Computed values

- Sc4Ni3Cu (P4/mmm): r2SCAN meta-GGA average partial charge on scandium by Bader partitioning 1.49 e, average partial charge on nickel by Bader partitioning -1.52 e, average partial charge on copper by Bader partitioning -1.37 e
- C₁₃H₁₇ClN₂O₃S (P1̄, triclinic): r2SCAN+rVV10 average partial charge on carbon by Bader partitioning 0.36 e, average partial charge on hydrogen by Bader partitioning 0.11 e, average partial charge on oxygen by Bader partitioning -1.18 e, average partial charge on nitrogen by Bader partitioning -1.33 e, average partial charge on sulfur by Bader partitioning -0.04 e, average partial charge on chlorine by Bader partitioning -0.34 e
- Ge2 Rh2 Yb1 (I4/mmm, tetragonal): r2SCAN meta-GGA average partial charge on ytterbium by Bader partitioning 1.49 e, average partial charge on rhodium by Bader partitioning -0.65 e, average partial charge on germanium by Bader partitioning -0.10 e
- C₁₆H₂₂N₂O₅ (P1, triclinic): r2SCAN+rVV10 average partial charge on carbon by Bader partitioning 0.42 e, average partial charge on hydrogen by Bader partitioning 0.09 e, average partial charge on oxygen by Bader partitioning -1.22 e, average partial charge on nitrogen by Bader partitioning -1.32 e
- As1 Cs1 H2 Zn2 (Cmcm, orthorhombic): r2SCAN meta-GGA average partial charge on cesium by Bader partitioning 0.80 e, average partial charge on zinc by Bader partitioning 0.59 e, average partial charge on arsenic by Bader partitioning -1.05 e, average partial charge on hydrogen by Bader partitioning -0.46 e
- O5 Tc2 (C2/c, monoclinic): r2SCAN meta-GGA average partial charge on technetium by Bader partitioning 2.35 e, average partial charge on oxygen by Bader partitioning -0.94 e
- Sr2ScGaO5 (Ima2): r2SCAN meta-GGA average partial charge on strontium by Bader partitioning 1.60 e, average partial charge on scandium by Bader partitioning 2.07 e, average partial charge on gallium by Bader partitioning 1.87 e, average partial charge on oxygen by Bader partitioning -1.43 e
- Br1 C2 Pu2 (C2/c, monoclinic): r2SCAN meta-GGA average partial charge on plutonium by Bader partitioning 1.54 e, average partial charge on carbon by Bader partitioning -1.15 e, average partial charge on bromine by Bader partitioning -0.78 e